First-principles data

r²SCAN+D3(BJ) gives Ba4Hf3O10 [I4/mmm] (at 8 GPa) a static permittivity of 25.6.

r²SCAN gives Cd2MgS4Zn [P-42m] a static permittivity of 8.2.

r²SCAN predicts that AgAuGa2Se4 [P2/m] has a static permittivity of 6.0.

r²SCAN gives Hf2MgO5 [Cmcm] a static permittivity of 11.7.

r²SCAN gives In2N4ScY [C2/m] a static permittivity of 46.6.

GGA-PBEsol predicts that C2SiZr [P63mc] (remark: doubtful) has a static permittivity of 20.1.

r²SCAN+D3(BJ) gives KCd2InSe2S2 [Fmm2] a static permittivity of 9.5.

GGA-PBEsol gives GeLa4O14Si3 [Pm] (using the Y4Si3GeO14 cell parameters) a static permittivity of 11.2.

GGA-PBEsol gives LiAlI4 [I-4] a static permittivity of 5.0.

r²SCAN predicts that Al3N4Y [Pmm2] has a static permittivity of 10.4.

GGA-PBEsol predicts that Ga2AlP2As [Cm] has a static permittivity of 12.6.

r²SCAN predicts that HfO7Si2Sn [C2] has a static permittivity of 31.2.

GGA-PBEsol gives CaHfLa2O6 [R3] a static permittivity of 20.7.

GGA-PBEsol gives AsCuNa2S4 [I-42m] (remark: doubtful) a static permittivity of 9.8.

GGA-PBEsol predicts that MgGeP2 [I-42d] (+2.4% uniaxial strain along [001], other dimensions held) has a static permittivity of 12.3.

r²SCAN predicts that CdGaInSe2Te2 [C2] (uniaxial ε_[001] = +2.4%, ε_⊥ = 0) has a static permittivity of 10.8.

GGA-PBEsol gives ordered Mg0.5Hg0.5O [P63/mmc] a static permittivity of 8.8.

GGA-PBEsol gives AlInO3 [R3m] a static permittivity of 10.2.

SG4 gives LuRhH6 [R-3m] a static permittivity of 39.7.

r²SCAN predicts that K2PtS2 [Cmc21] has a static permittivity of 8.2.

GGA-PBEsol gives CsLaSeTe [R3m] a static permittivity of 13.0.

r²SCAN predicts that coesite (O2Si) ((010) in-plane biaxial strain of -1%) has a static permittivity of 5.1. Measurements on unstrained O2Si (amorphous, quartz glass) find a static permittivity of 3.8.

GGA-PBEsol gives AcF6Ga [R-3m] a static permittivity of 14.6.

GGA-PBEsol gives GeSe2O6 [P21/c] a static permittivity of 8.4.